Within linear response in LDA, Sc6Sn2O (space group P-3m1) is found to have a largest Stoner product of 0.91.